{"formula": "bixbyite In2O3", "case": "aluminum–magnesium complex (Al(In)–Mg(In)), charge 0, spin 1/2, on the In site with 6 O at a mean 2.18 Å and the In site with 6 O at a mean 2.19 Å, about C1 symmetry, nucleus: In with 6 O at 2.13 to 2.35 Å, 2.35 Å from the atom with the most spin", "xc": "DFT-HSE06", "remark": "a lower, rearranged state exists", "e²Qq/h of ¹¹⁵In [MHz]": 197, "asymmetry parameter η": 0.85, "atomic spin population (Voronoi partitioning) [electrons]": -0.005, "PAW-sphere s spin population of the atom [electrons]": -0.002, "atomic p spin population ρ_p (PAW sphere) [electrons]": -0.004, "d-projected spin magnetization within the atom's PAW sphere [electrons]": -0.001}